compound, system, theory, specific surface energy [J m⁻²]
MAB phase AlMn2B2, (151) slab, r2SCAN, 2.27